First-principles data

r2SCAN run on RbAc2CuTeSe3 [Cc, monoclinic] finished: magnetic moment = 0.00 μB per atom
r2SCAN, averaged at 300 K run on HfSn2O4 [P21/c, monoclinic] finished: mean hole effective mass m_h* = 0.80 m₀